Compound & System & Theory & Remark & Result \\
\hline
perovskite SrTiO3 & (111) film clamped to the lattice of SrIrO3, space group Cc, pseudocubic axes a ≤ b ≤ c, single domain at 0 K and fixed strain & GGA-PBEsol & the same calculation in r2SCAN+rVV10 missed its lab check; functionals disagree over twofold along one direction; functionals disagree on how polar it is; the cell is polar, so this may be a frozen ferroelectric's response; its symmetry isn't settled; omits the quantum motion that keeps real SrTiO3 non-polar & smallest principal component of the static permittivity tensor 119; middle eigenvalue of the static dielectric tensor 164; largest eigenvalue of the static dielectric tensor 433 \\
RP-phase Sr$_{2}$TiO$_{4}$ with 1 Ca_Sr per 4 f.u. & stress-free, space group Cm & r2SCAN+rVV10 & not checked against measurements & largest O displacement magnitude u$_{max}$ from ideal positions 0.15 Å \\
Si(100)-(2×1), with one OH and one H on each dimer, and every OH on the same side of the row, after replacing 2.5 OH per nm² by F & reaction OH(surface) + HF(g) → F(surface) + H2O(g), 1.18 nm² cell & r2SCAN+rVV10 & this method missed its lab check on metals & average reaction energy from zero to this coverage -0.36 eV; mean energy of reaction for raising the coverage from 1.7 per nm² to this value -0.35 eV \\
isolated neutral Ca–Mo atom pair & lowest electronic state found, relative to the separate atoms & scalar-relativistic CCSD(T) & not checked against measurements & interaction energy at a separation of 1.4 Å 22.10 eV; interaction energy at a separation of 1.5 Å 14.20 eV; interaction energy at a separation of 1.6 Å 9.144 eV; interaction energy at a separation of 2.4 Å 0.794 eV; interaction energy at a separation of 2.6 Å 0.107 eV; interaction energy at a separation of 2.8 Å -0.275 eV \\